Calculated properties

MoTa₁₀V in No. 12 | PET-OMat-S (machine-learned potential) | G_H: 39.94 GPa | polycrystalline Young's modulus (Hill): 111.9 GPa | Poisson's ratio (Hill): 0.401 | speed of sound (longitudinal, polycrystalline): 3.976 km s⁻¹ | aggregate shear-wave velocity V_S: 1.615 km s⁻¹ | Debye temperature from elastic constants: 209.0 K
CaPtGeSi2 in I4mm | PET-OMat-S (machine-learned potential) | G_H: 28.41 GPa | polycrystalline Young's modulus (Hill): 77.27 GPa | c11: 112.6 GPa | c12: 74.98 GPa | c13: 77.84 GPa | c33: 149.4 GPa
Ta4AlGa3B4 in Cm | MACE-MPA-0 (machine-learned potential) | G_H: 97.98 GPa | polycrystalline Young's modulus (Hill): 252.9 GPa | maximum zone-centre vibrational frequency of the computational cell: 741.9 cm-1 | formation energy referenced to the Cmcm phases of TaAlB and TaGaB: -0.702 meV per atom | Poisson's ratio (Hill): 0.290 | speed of sound (longitudinal, polycrystalline): 5.498 km s⁻¹
ordered HgS₀.₈Te₀.₂ in No. 160 | GGA-PBEsol | G_H: 14.34 GPa | polycrystalline Young's modulus (Hill): 39.55 GPa | c11: 75.55 GPa | c12: 47.86 GPa | c13: 39.00 GPa | c33: 87.63 GPa
AlGaHf in No. 51 | PET-MAD-S 1.6 (machine-learned potential) | G_H: 48.15 GPa | polycrystalline Young's modulus (Hill): 125.8 GPa | Poisson's ratio (Hill): 0.306 | speed of sound (longitudinal, polycrystalline): 4.412 km s⁻¹ | aggregate shear-wave velocity V_S: 2.330 km s⁻¹ | Debye temperature from elastic constants: 300.6 K
CoRu₅W₂ in No. 139 | PET-OMat-S (machine-learned potential) | G_H: 150.9 GPa | polycrystalline Young's modulus (Hill): 385.7 GPa | c11: 524.0 GPa | c12: 107.7 GPa | c13: 232.5 GPa | c33: 412.2 GPa
F₆FeLi in No. 149 | MACE-MPA-0 (machine-learned potential) | G_H: 9.81 GPa | polycrystalline Young's modulus (Hill): 26.80 GPa | c11: 44.75 GPa | c12: 23.10 GPa | c13: 26.18 GPa | c33: 65.13 GPa
Mo₃PtRh₂ in No. 187 | MACE-MPA-0 (machine-learned potential) | G_H: 105.7 GPa | polycrystalline Young's modulus (Hill): 279.8 GPa | c11: 400.9 GPa | c12: 221.5 GPa | c13: 167.8 GPa | c33: 471.2 GPa
CdSiSr in No. 194 | PET-MAD-S 1.6 (machine-learned potential) | G_H: 37.44 GPa | polycrystalline Young's modulus (Hill): 89.50 GPa | c11: 127.5 GPa | c12: 31.85 GPa | c13: 22.88 GPa | c33: 60.56 GPa
CdGeNa₂Se₄ in No. 121 | PET-OMat-S (machine-learned potential) | G_H: 8.18 GPa | polycrystalline Young's modulus (Hill): 21.88 GPa | c11: 26.94 GPa | c12: 21.79 GPa | c13: 9.39 GPa | c33: 74.89 GPa
AuIn₃Zr₄ in No. 123 | SevenNet-l3i5 (machine-learned potential) | G_H: 25.45 GPa | polycrystalline Young's modulus (Hill): 70.16 GPa | c11: 125.3 GPa | c12: 80.88 GPa | c13: 89.20 GPa | c33: 101.6 GPa
Cu₃O₄Sr in No. 65 | MACE-MPA-0 (machine-learned potential) | G_H: 32.18 GPa | polycrystalline Young's modulus (Hill): 84.31 GPa | Poisson's ratio (Hill): 0.310 | speed of sound (longitudinal, polycrystalline): 4.772 km s⁻¹ | aggregate shear-wave velocity V_S: 2.504 km s⁻¹ | Debye temperature from elastic constants: 347.2 K